HSE06 predicts that Er on Sn's site in rutile SnO2 (P42/mnm) has an Er–O nearest-neighbour bond length for charge +1 of 2.08 Å, an Er displacement from the ideal lattice site, charge state +1 of 0.42 Å, an Er–O nearest-neighbour bond length for charge 0 of 2.13 Å, an Er displacement from the ideal lattice site, charge state 0 of 0.16 Å, an Er–O nearest-neighbour bond length for charge -1 of 2.19 Å and an Er displacement from the ideal lattice site, charge state -1 of 0.00 Å.
HSE06 gives Er incorporated on the Ta sublattice in B-tantalum(V) oxide an Er–O nearest-neighbour bond length for charge 0 of 2.08 Å, an Er displacement from the ideal lattice site, charge state 0 of 0.34 Å, an Er–O nearest-neighbour bond length for charge -2 of 2.09 Å and an Er displacement from the ideal lattice site, charge state -2 of 0.09 Å.
HSE06 predicts that Er incorporated on the Zn sublattice in ordered inverse spinel dizinc stannate (P4122) (on the 4c site with 4 O neighbours at a mean 1.99 Å) has an Er–O nearest-neighbour bond length for charge +1 of 2.10 Å and an Er displacement from the ideal lattice site, charge state +1 of 0.01 Å.
r2SCAN gives Er incorporated on the Hf sublattice in t-hafnium dioxide (remark: this charge state isn't settled) an Er–O nearest-neighbour bond length for charge +1 of 2.16 Å and an Er displacement from the ideal lattice site, charge state +1 of 0.08 Å.
DD-RSH-CAM gives Er on Si's site in Si2ON2 (Cmc21) an Er–O nearest-neighbour bond length for charge +3 of 2.05 Å, an Er displacement from the ideal lattice site, charge state +3 of 2.48 Å, an Er–O nearest-neighbour bond length for charge 0 of 2.02 Å, an Er displacement from the ideal lattice site, charge state 0 of 0.78 Å, an Er–O nearest-neighbour bond length for charge -1 of 2.02 Å and an Er displacement from the ideal lattice site, charge state -1 of 0.36 Å.
r2SCAN predicts that Er on Y's site in cubic Y2O3 (Ia-3) (on the 24d site with 6 O neighbours at a mean 2.28 Å) (remark: this charge state isn't settled) has an Er–O nearest-neighbour bond length for charge +1 of 2.21 Å, an Er displacement from the ideal lattice site, charge state +1 of 0.12 Å, an Er–O nearest-neighbour bond length for charge -1 of 2.21 Å and an Er displacement from the ideal lattice site, charge state -1 of 0.12 Å.
DD-RSH-CAM gives Er on Al's site in α-Al2O3 (R-3c) an Er–O nearest-neighbour bond length for charge -2 of 2.11 Å and an Er displacement from the ideal lattice site, charge state -2 of 0.26 Å.
HSE06 predicts that Er on Mg's site in MgO (Fm-3m) has an Er–O nearest-neighbour bond length for charge +1 of 2.18 Å and an Er displacement from the ideal lattice site, charge state +1 of 0.00 Å.
HSE06 predicts that Er incorporated on the Hf sublattice in ordered Hf0.5Zr0.5O2 (Cmmm) has an Er–O nearest-neighbour bond length for charge +1 of 2.10 Å, an Er displacement from the ideal lattice site, charge state +1 of 0.40 Å, an Er–O nearest-neighbour bond length for charge 0 of 2.16 Å, an Er displacement from the ideal lattice site, charge state 0 of 0.14 Å, an Er–O nearest-neighbour bond length for charge -1 of 2.21 Å and an Er displacement from the ideal lattice site, charge state -1 of 0.01 Å.